aqueous [Fe(CH2N5)(CH3N5)(OH)2(H2O)2], octahedral, sextet, ligand bound by 2 ring N, protonated at ring N; ligand, in any protonation state: 5-aminotetrazolate by B3LYP-D4/C-PCM with no outer waters => shortest bond length from Fe to the ligand's ring N 2.113 Å, longest bond length from Fe to the ligand's ring N 2.154 Å, shortest iron–hydroxide bond length 1.890 angstrom, maximum Fe–OH bond distance 1.906 angstrom, r_min(Fe–O_water) 2.223 angstrom, longest Fe–OH2 bond length 2.280 angstrom